Calculated properties

1. HfSe₂ (space group No. 194): PBE+D3(BJ) Voigt–Reuss–Hill shear modulus 18.74 GPa, E_Hill 48.64 GPa, energy relative to the 1T phase 176.9 meV/atom
2. Y₂MgZrO₆ (space group No. 14): MACE-MPA-0+D3(BJ) (machine-learned potential) Voigt–Reuss–Hill shear modulus 85.30 GPa, E_Hill 218.3 GPa